| crystal | space group | measured | method | result |
|---|---|---|---|---|
| Ti5Rh6Zn | Immm | - | DFT-r2SCAN | field gradient Vzz (Zn) 0.17 ×10²¹ V/m²; field gradient's asymmetry (Zn) 0.27; quadrupole coupling size (Zn) 0.496 MHz; highest NQR line (Zn) 0.147 MHz |
| NiPa2C2 | I4/mmm, tetragonal | - | DFT-r2SCAN | unscreened plasma energy of free electrons 3.30 eV; least unscreened plasma energy over polarisations 2.08 eV; lowest plasmon 16.84 eV; sunlight absorbed by an opaque piece 51 %; daylight through a 10 nm film 22 %; width of hyperbolic range 0.00 eV |
| Pt3PdBa2Sb4 | P-4m2, tetragonal | - | DFT-r2SCAN | width of hyperbolic range 0.00 eV; mean interband ε2 from 800 to 2500 nm 25 |
| ZnSc6Se3S2 | C2/m | - | DFT-r2SCAN | states at the Fermi level 0.37 per eV per atom |
| Pt2Sc2SbAs | Pm, monoclinic | - | DFT-r2SCAN | nearest neighbours (Sc–Pt) 2.64 Å; nearest neighbours (Pt–As) 2.65 Å; nearest neighbours (Pt–Sb) 2.71 Å |
| TlCa7Li2N2 | Cmmm, orthorhombic | - | DFT-r2SCAN | unscreened plasma energy of free electrons 3.18 eV; least unscreened plasma energy over polarisations 1.18 eV; lowest plasmon 6.11 eV; sunlight absorbed by an opaque piece 52 %; daylight through a 10 nm film 61 %; width of hyperbolic range 0.02 eV |
| LiGaUCl6 | P-31c | - | r2SCAN+U | electron effective mass 25.00 m_e |
| PtFe5 | Cmmm, orthorhombic | - | DFT-r2SCAN | states at the Fermi level per eV per atom of its element (Fe 3d) 0.31; states at the Fermi level per eV per atom of its element (Pt 5d) 0.18 |
| BaOsCl6 | R-3m | - | r2SCAN+rVV10 | largest spin moment within a sphere 1.15 μB |
| Rh7Mo | Fm-3m, cubic | - | DFT-r2SCAN | states at the Fermi level per eV per atom of its element (Mo 4d) 0.89; states at the Fermi level per eV per atom of its element (Rh 4d) 0.96 |
| RhSrTeO6 | P-31c, trigonal | - | DFT-r2SCAN | other spins edge below the valence band top 0.23 eV; other spins edge above the conduction band bottom 2.08 eV |
| AuTl2Cl4 | P4/mmm, tetragonal | - | r2SCAN+rVV10 | electron effective mass 8.30 m_e |
| Na3Sb3O14As2 | P2_1/c, monoclinic | - | r2SCAN shifted to the HSE06 gap | refractive index at long wavelengths 1.77; electronic permittivity 3.12; refractive index at 589 nm 1.80; birefringence at long wavelengths 0.032; birefringence at 589 nm 0.033; Abbe number 38 |
| Sr3Ni4Si4 | Immm | - | DFT-r2SCAN | volume 18.8 Å³/atom |
| MnAsS | Pmn2_1, orthorhombic | - | DFT-r2SCAN | quadrupole coupling size (S) 20.0 MHz; highest NQR line (S) 10.1 MHz |
| Ti6PdS12 | C2/m, monoclinic | - | DFT-r2SCAN | states at the Fermi level per eV per atom of its element (Pd 4d) 0.50; states at the Fermi level per eV per atom of its element (Ti 3d) 0.42; states at the Fermi level per eV per atom of its element (S 3p) 0.086 |
| AuAgF4 | C2/c, monoclinic | - | r2SCAN+rVV10 shifted to the HSE06 gap | refractive index at 589 nm (at 31° from c) 1.79; refractive index at 589 nm (along b) 1.88; refractive index at 589 nm (at 37° from a) 2.05 |
| Rh2VTe6 | C2/m | - | r2SCAN+rVV10 | mean Bader charge (Rh) -0.21 e; mean Bader charge (V) 1.14 e; mean Bader charge (Te) -0.12 e |
| Rh4YSr2Sb3 | P-4m2, tetragonal | - | DFT-r2SCAN | mean Bader charge (Sr) 1.39 e; mean Bader charge (Y) 1.55 e; mean Bader charge (Rh) -0.91 e; mean Bader charge (Sb) -0.22 e |
| RuSeS | Fdd2, orthorhombic | - | DFT-r2SCAN | formation energy -0.55 eV/atom |
| Li5Co3O8 | P1 | - | r2SCAN+U | volume 7.9 Å³/atom |
| TaAg3F8 | C2/c, monoclinic | - | DFT-r2SCAN | formation energy -2.38 eV/atom |
| AlCr3 | Pm-3n, cubic | - | DFT-r2SCAN | reflectance (450 nm) 49 %; reflectance (550 nm) 49 %; reflectance (633 nm) 48 %; reflectance (650 nm) 48 % |
| Ca4MgAl2Si3O14 | P1 | Ca4MgAl2Si3O14 (melilite, P-421m): density = 2.95 g/cm³ | DFT-r2SCAN | shear modulus 46.5 GPa; Young's modulus 121 GPa; Poisson ratio 0.30; density 3.00 g/cm³; hydrostatic bulk modulus 99.5 GPa; universal anisotropy index 0.59 |